Simulation summary

When monoclinic Na$_{2}$Ag$_{3}$F$_{4}$Br (Cm, no. 8) is calculated with r2SCAN meta-GGA (remark: doubtful: the cell and its end members may not have kept one structure), the energy relative to the composition-weighted average of Ag$_{5}$F$_{4}$Br and Na$_{5}$F$_{4}$Br in their I4/m forms is 4.652 meV per atom. When monoclinic Na$_{4}$AgF$_{4}$Br (Cm, no. 8) is calculated with HSE06 hybrid DFT (remark: doubtful: the cell and its end members may not have kept one structure), the energy relative to the composition-weighted average of Ag$_{5}$F$_{4}$Br and Na$_{5}$F$_{4}$Br in their I4/m forms is -2.853 meV per atom.